According to GGA-PBEsol, EuMnCoP$_{2}$ [I-4m2] has a crystallographic density D$_{x}$ of 7.514 g/cm³, an average nearest-neighbor distance of 2.362 angstrom, a unit-cell parameter a of 3.791 angstrom, a unit-cell parameter c of 10.08 angstrom and an average Mn-site bond length (4 nearest neighbors) of 2.194 angstrom.
At the r²SCAN level, ZrNiSi4 [R-3m] shows a crystallographic density D$_{x}$ of 4.651 g/cm³, an average nearest-neighbor distance of 2.377 angstrom, a unit-cell parameter a of 3.692 angstrom, a unit-cell parameter c of 23.80 angstrom and an average Zr-site bond length (8 nearest neighbors) of 2.777 angstrom.
At the r²SCAN level, Ti$_{2}$AgCuAl$_{2}$ [P-6m2] shows a crystallographic density D$_{x}$ of 5.714 g/cm³, an average nearest-neighbor distance of 2.592 angstrom, a unit-cell parameter a of 4.349 angstrom, a unit-cell parameter c of 5.698 angstrom and an average Ag-site bond length (11 nearest neighbors) of 2.790 angstrom.
According to r²SCAN, NaLi$_{2}$F$_{3}$ [I4/mmm] has a crystallographic density D$_{x}$ of 2.493 g/cm³, an average nearest-neighbor distance of 1.976 angstrom, a unit-cell parameter a of 3.624 angstrom, a unit-cell parameter c of 9.524 angstrom and an average Na-site bond length (22 nearest neighbors) of 2.966 angstrom.
According to r²SCAN, Mo5Cu [P4/mmm] has a crystallographic density D$_{x}$ of 10.02 g/cm³, an average nearest-neighbor distance of 2.678 angstrom, a unit-cell parameter a of 3.196 angstrom, a unit-cell parameter c of 8.813 angstrom and an average Mo-site bond length (14 nearest neighbors) of 2.883 angstrom.
According to r²SCAN, Cs₂MgSiTe₄ [I4̄2m] has a crystallographic density D$_{x}$ of 4.443 g/cm³, an average nearest-neighbor distance of 2.860 angstrom, a unit-cell parameter a of 9.214 angstrom, a unit-cell parameter c of 7.295 angstrom and an average Si-site bond length (4 nearest neighbors) of 2.548 angstrom.
At the r²SCAN level, WSn [P6/mmm] shows a crystallographic density D$_{x}$ of 11.81 g/cm³, an average nearest-neighbor distance of 2.815 angstrom, a unit-cell parameter a of 5.588 angstrom, a unit-cell parameter c of 4.720 angstrom and an average W-site bond length (10 nearest neighbors) of 2.820 angstrom.
At the r²SCAN level, ordered Mg$_{0.5}$Cd$_{0.5}$Te [P-4m2] shows a crystallographic density D$_{x}$ of 4.714 g/cm³, an average nearest-neighbor distance of 2.813 angstrom, a unit-cell parameter a of 4.611 angstrom, a unit-cell parameter c of 12.99 angstrom and an average Te-site bond length (4 nearest neighbors) of 2.820 angstrom.
At the r²SCAN level, Cu$_{5}$AgO$_{2}$ [Cm] shows a crystallographic density D$_{x}$ of 8.086 g/cm³, an average nearest-neighbor distance of 2.011 angstrom, a unit-cell parameter a of 4.826 angstrom, a cell parameter along the b axis of 8.334 angstrom, a unit-cell parameter c of 4.765 angstrom and a conventional unit-cell parameter β of 101.3 °.
At the r²SCAN level, KBiHf$_{2}$O$_{6}$ [P4mm] shows a crystallographic density D$_{x}$ of 8.162 g/cm³, an average nearest-neighbor distance of 2.144 angstrom, a unit-cell parameter a of 5.862 angstrom and an average Hf-site bond length (5 nearest neighbors) of 2.067 angstrom.
At the r²SCAN level, BaCdSn$_{2}$Se$_{4}$ [C2/m] shows a crystallographic density D$_{x}$ of 5.706 g/cm³, an average nearest-neighbor distance of 2.803 angstrom, a unit-cell parameter a of 13.89 angstrom, a cell parameter along the b axis of 4.350 angstrom, a unit-cell parameter c of 7.916 angstrom and a conventional unit-cell parameter β of 102.3 °.
At the r²SCAN level, Mg$_{4}$AuAg$_{2}$ [R-3m] shows a crystallographic density D$_{x}$ of 6.176 g/cm³, an average nearest-neighbor distance of 2.787 angstrom, a unit-cell parameter a of 4.624 angstrom, a unit-cell parameter c of 22.21 angstrom and an average Au-site bond length (14 nearest neighbors) of 3.003 angstrom.
Experiment gives Sb2Te3 (R-3m) a density of 6.4918 g/cm³ (powder, X-ray density, XRD Rietveld refinement). According to r²SCAN+D3(BJ), Sb$_{2}$Te$_{3}$ [Pnma] has a crystallographic density D$_{x}$ of 6.188 g/cm³, an average nearest-neighbor distance of 2.868 angstrom, a unit-cell parameter a of 13.03 angstrom, a cell parameter along the b axis of 4.240 angstrom, a unit-cell parameter c of 12.17 angstrom and a ⟨d$_{NN}$⟩ for Te of 2.876 angstrom.
At the r²SCAN level, NbCoCu$_{4}$ [F-43m] shows a crystallographic density D$_{x}$ of 9.162 g/cm³, an average nearest-neighbor distance of 2.479 angstrom, a unit-cell parameter a of 6.652 angstrom and an average Co-site bond length (16 nearest neighbors) of 2.787 angstrom.
According to r²SCAN, Pb$_{5}$C$_{4}$Ge [Cm] has a crystallographic density D$_{x}$ of 9.164 g/cm³, an average nearest-neighbor distance of 2.347 angstrom, a unit-cell parameter a of 12.97 angstrom, a cell parameter along the b axis of 3.844 angstrom, a unit-cell parameter c of 9.618 angstrom and a conventional unit-cell parameter β of 119.0 °.
According to r²SCAN, CsMgZn$_{3}$As$_{3}$ [Pmm2] has a crystallographic density D$_{x}$ of 4.976 g/cm³, an average nearest-neighbor distance of 2.688 angstrom, a unit-cell parameter a of 4.198 angstrom, a cell parameter along the b axis of 4.285 angstrom, a unit-cell parameter c of 10.72 angstrom and an average Mg-site bond length (9 nearest neighbors) of 2.860 angstrom.
At the r²SCAN level, ordered Hg$_{0.75}$Zn$_{0.25}$Se [R3m] shows a crystallographic density D$_{x}$ of 7.350 g/cm³, an average nearest-neighbor distance of 2.588 angstrom, a unit-cell parameter a of 4.269 angstrom, a unit-cell parameter c of 42.21 angstrom and an average Se-site bond length (4 nearest neighbors) of 2.625 angstrom.
According to r²SCAN, RbRhSe$_{2}$ [R3m] has a crystallographic density D$_{x}$ of 5.938 g/cm³, an average nearest-neighbor distance of 2.739 angstrom, a unit-cell parameter a of 3.866 angstrom, a unit-cell parameter c of 22.45 angstrom and an average Se-site bond length (3 nearest neighbors) of 2.539 angstrom.
At the HSE level, YCuS$_{2}$ [P3m1] shows a crystallographic density D$_{x}$ of 4.369 g/cm³, an average nearest-neighbor distance of 2.422 angstrom, a unit-cell parameter a of 3.928 angstrom, a unit-cell parameter c of 6.159 angstrom and an average first-shell bond length around the S site of 2.380 angstrom.
According to r²SCAN, LiZrCu4 [F-43m] has a crystallographic density D$_{x}$ of 7.077 g/cm³, an average nearest-neighbor distance of 2.573 angstrom, a unit-cell parameter a of 6.915 angstrom and an average Li-site bond length (16 nearest neighbors) of 2.897 angstrom.
At the GGA-PBEsol level, MnFePtGa [F-43m] shows a crystallographic density D$_{x}$ of 12.19 g/cm³, an average nearest-neighbor distance of 2.552 angstrom, a unit-cell parameter a of 5.893 angstrom and an average Pt-site bond length (8 nearest neighbors) of 2.552 angstrom.
At the r²SCAN level, Na2TlInCl4 [P2/m] shows a crystallographic density D$_{x}$ of 3.897 g/cm³, an average nearest-neighbor distance of 2.923 angstrom, a unit-cell parameter a of 7.157 angstrom, a cell parameter along the b axis of 4.132 angstrom, a unit-cell parameter c of 7.684 angstrom and a conventional unit-cell parameter β of 108.1 °.
At the r²SCAN level, AuBeAs [P6$_{3}$mc] shows a crystallographic density D$_{x}$ of 9.042 g/cm³, an average nearest-neighbor distance of 2.326 angstrom, a unit-cell parameter a of 4.241 angstrom, a unit-cell parameter c of 6.625 angstrom and an average Au-site bond length (14 nearest neighbors) of 3.135 angstrom.
According to r²SCAN, K2AuCuTe2 [C2/m] has a crystallographic density D$_{x}$ of 4.580 g/cm³, an average nearest-neighbor distance of 2.858 angstrom, a unit-cell parameter a of 15.83 angstrom, a cell parameter along the b axis of 5.155 angstrom, a unit-cell parameter c of 5.276 angstrom and a conventional unit-cell parameter β of 90.07 °.